{"formula": "amorphous Si3N4 with 4.3 NH2 and 4.3 NH per nm²", "case": "bis(ethylcyclopentadienyl)ruthenium adsorbed on a full inhibitor layer of octylphosphonic acid (bound by OctPO3H2 + NH2* → PC8H18O3* + NH3; 4.3 per nm²), 1.16 nm² cell", "xc": "transition-state theory on HSE06-D3(BJ)//r2SCAN+rVV10", "remark": "not checked against measurements; one patch of a glass that a learned potential made; the slab has a lower form; with estimated vibrations", "log10(k_des/s⁻¹) for molecular desorption at 150 °C": 12.4}